Formula; Case; Functional; Remark; A_iso(¹⁷⁷Hf) [MHz]; Axial part (A∥ − A_iso)/2 of the ¹⁷⁷Hf hyperfine tensor [MHz]
m-hafnium oxide; La-Ta pair (La_Hf–Ta_Hf), charge +1, spin 1/2, about C1 symmetry, nucleus: Hf with 7 O at 2.00 to 2.42 Å, 2.09 Å from the atom with the most spin; PBEsol on HSE06 geometries; the isotropic part lacks core polarization; -16.0; -0.95